Experiment gives Al2SiO5 (P-1) a band gap of 9.4 eV (kyanite, 300 K, normal-incidence specular reflectance). Calculations on kyanite (Al2SiO5) with HSE yield a theoretical largest energy gap near the Fermi level of 7.721 eV and a theoretical energy gap between occupied and unoccupied states of 7.721 eV. Calculations on spinel nickel germanate with GW (G₀W₀@HSE06) yield a theoretical largest energy gap near the Fermi level of 4.478 eV and a theoretical energy gap between occupied and unoccupied states of 4.478 eV.